orthorhombic Al₄CO₄ (aluminum tetraoxycarbide) [Cmc2₁], Nb on the Al site (Nb_Al) (site 3 of 3), 12.5% Nb / MS2 (remark: doubtful: differences from other cells or methods may come from unequal k-meshes, smearings or other settings) / largest spin moment on one atom: 1.248 μB
KGdS2 [R-3m] / MS0 / largest spin moment on one atom: 6.842 μB
monoclinic AgP₂VS₆ [P2/c], 2D slab, 1 layer / optB88-vdW (remark: not the ground state) / largest spin moment on one atom: 1.837 μB
orthorhombic ErSeO₃Cl (010) [Pnma], 10.4 Å film / DFT (PBEsol) / largest spin moment on one atom: 2.857 μB
orthorhombic CuNi₆Co₅ [Cmmm] / HSEsol / largest spin moment on one atom: 2.187 μB
rhombohedral LaCaPTe [R3m], neutral La vacancy (V_La), 28-atom cell / hybrid DFT (HSE06) (remark: doubtful: differences from other cells or methods may come from unequal k-meshes, smearings or other settings) / largest spin moment on one atom: 0.595 μB
Co2Pt, (001) film, about 11 Å thick, with Rh for the outermost Co / PBEsol+SOC / largest spin moment on one atom: 1.772 μB / largest orbital moment on one atom, in size: 0.086 μB
beta1-potassium hexafluorouranate(IV), (101̄0) facet, 5.7 Å film / PBEsol+U / largest spin moment on one atom: 1.675 μB
monoclinic La₂SiO₅ (lanthanum oxyorthosilicate) [P2₁/c], Hf on the La site (Hf_La) (7-fold site), 1 in 8 / r2SCAN0 (remark: doubtful: the result may have an error that comes from the set-up or the analysis) / largest spin moment on one atom: 0.145 μB
monoclinic VMg₂Br₆ [C2/m], 2D slab, 2 layers / DFT-LDA / largest spin moment on one atom: 2.533 μB
monoclinic V₂HfO₆ [C2/m] / hybrid DFT (HSE06) / largest spin moment on one atom: 0.790 μB
rhombohedral HNiOCl [R3m] / HISS / largest spin moment on one atom: 1.739 μB